Calculated properties

* reaction Hf(N(CH3)2)2(NH2)(Cp)* → Hf(N(CH3)2)2(Cp)* + NH2* on Hf/N-terminated HfN(100): RPBE//rev-vdW-DF2 transition-state energy relative to the adsorbed reactant 0.79 eV